{"compound": "rhombohedral Ra2GdBiO6", "space_group": "R-3, No. 148", "method": "r2SCAN", "spacing between the uppermost valence band and the next one of like spin [eV]": 0.06}
{"compound": "α-gallium(III) phosphate", "space_group": "P3_121, No. 152", "method": "r2SCAN", "pressure coefficient of the band gap dE_g/dP [meV/GPa]": 60.0, "theoretical V(dE_g/dV) [eV]": -2.45, "theoretical change in the smallest direct energy gap per unit volumetric strain [eV]": -1.82, "bulk modulus [GPa]": 40.8}
{"compound": "tetragonal ordered Sr2Ga0.5Al0.5", "space_group": "P4/mmm, No. 123", "method": "r2SCAN", "average volume per atom [Å³ per atom]": 38.3}
{"compound": "La2Zn4Ga3Ge", "space_group": "P-4m2", "method": "r2SCAN", "gallium 4s occupation number per atom": 1.4, "DOS-weighted average of E − EF over occupied Ga 4s states [eV]": -6.49, "gallium 4p occupation number per atom": 2.8, "DOS-weighted average of E − EF over occupied Ga 4p states [eV]": -2.62, "germanium 4s occupation number per atom": 1.5, "DOS-weighted average of E − EF over occupied Ge 4s states [eV]": -8.58}
{"compound": "Tb3NiGe2", "space_group": "Pnma", "method": "r2SCAN", "average Bader charge of Tb [e]": 1.43, "average Bader charge of Ni [e]": -0.93, "average Bader charge of Ge [e]": -1.68}
{"compound": "Zr3RhCu2Al3", "space_group": "P-62m", "method": "r2SCAN", "second-order elastic constant C11 [GPa]": 221, "second-order elastic constant C12 [GPa]": 84.5, "second-order elastic constant C13 [GPa]": 117, "second-order elastic constant C33 [GPa]": 179, "second-order elastic constant C44 [GPa]": 99.9}
{"compound": "monoclinic Sc5SiSe5", "space_group": "C2/m, No. 12", "method": "r2SCAN", "orbital-resolved DOS at EF for Sc 3d (eV⁻¹ per Sc atom)": 0.42, "orbital-resolved DOS at EF for Si 3p (eV⁻¹ per Si atom)": 0.073, "orbital-resolved DOS at EF for Se 4p (eV⁻¹ per Se atom)": 0.036}
{"compound": "tetragonal Co4Be3B", "space_group": "P4/mmm, No. 123", "method": "r2SCAN", "magnetic moment [Bohr magnetons per atom]": 0.00}